At the r2SCAN level, Cu2Mo2O7 (copper molybdenum oxide) [P-1] (remark: doubtful) shows a mean electron mass of 3.95 m_e.
According to r2SCAN, Zr3NiO (zirconium nickel oxide) [Cmcm] ((001) biaxial strain, ε = -1%) has a density of states within about 0.2 eV of the Fermi level of 0.642 states/eV per atom, an energy relative to the unstrained cell of 3.364 meV/atom and a mean in-plane stress, positive in tension of -3.269 GPa.
According to r2SCAN, perovskite RbCaH3 has a hole mass (harmonic mean over directions) of 1.638 m_e.
According to EAM (force field), intermetallic Co3Pt2Fe3 [R-3m] has an elastic constant C44 of 70.76 GPa, a Poisson's ratio (Hill average) of 0.350, a longitudinal speed of sound in a polycrystal of 5.221 km/s, a transverse speed of sound in a polycrystal of 2.511 km/s and an elastic Debye temperature of 371.5 K.
According to PET-MAD-S 1.6 (machine-learned potential), Ag5F4I [I4/m] ((001) biaxial strain, ε = +2.25%) has a volume of 17.8 Å³/atom.
According to r2SCAN, intermetallic AgZrPd2 [P6_3/mmc] has an energy of formation of -0.44 eV/atom.
According to OFR2, Ti3PtAu2 [P4/mmm] has a net moment of 0.41 μB/atom.
According to PBEsol, Zr5TaSiC3 [P3m1] has a density of states within about 0.2 eV of the Fermi level of 0.540 states/eV per atom.
According to PBEsol, CsCoO2 (cesium cobalt oxide) [Fd-3m] has a net moment of 0.41 μB/atom.
At the r²SCAN+SOC level, RuPd3 [Pm-3m] (on the lattice of FePd3) shows a density of states within about 0.2 eV of the Fermi level of 1.427 states/eV per atom.
At the AFQMC level, CaAl2S4 (calcium aluminum sulfide) [I4/m] shows a cohesive energy of 4.608 eV/atom.
According to HSE06, intermetallic AuAg [Pm-3m] has a density of states within about 0.2 eV of the Fermi level of 0.236 states/eV per atom and a mean Fermi velocity of 15.62 10⁵ m/s.
At the LDA level, IrAg [Pm-3m] shows a density of states within about 0.2 eV of the Fermi level of 1.624 states/eV per atom and a mean Fermi velocity of 3.523 10⁵ m/s.
According to HISS+SOC, Hf3TiO8 (hafnium titanium oxide) [I-42m] has a volume of 10.8 Å³/atom.
According to LDA, intermetallic Sc3Rh2Pt [P4/mmm] ((001) biaxial strain, ε = -1%) (remark: doubtful: the k-mesh, or the interpolation on it, may be too coarse) has a density of states within about 0.2 eV of the Fermi level of 0.450 states/eV per atom, an energy relative to the unstrained cell of 2.571 meV/atom and a mean in-plane stress, positive in tension of -2.422 GPa.
According to PBEsol, intermetallic Ti5In11 [P4mm] has a volume of 20.0 Å³/atom.